Computed values

r²SCAN+rVV10 predicts that a Cl atom (bonded to W) of intact adsorbed WCl5 on pristine (010) facet of Pnma NiSi (smallest lattice constant b) (surface concentration Γ = 0.89 nm⁻²) (remark: the thin slab distorts; the surface is metastable, as it has a lower form; at best metastable, as a reacted form is lower) has a bond length Cl-W of 2.31 Å and a height above the adsorbate-free surface's top heavy atom of 4.1 Å.